Formula; Space group; Theory; Remark; Excess enthalpy over a mechanical mixture of Ima2 SiPBr and Ima2 GePBr [meV per atom]
monoclinic SiGe3P4Br4; C2; PET-MAD-S 1.6 (machine-learned potential); doubtful: it includes the strain energy of another functional's geometry; -22.20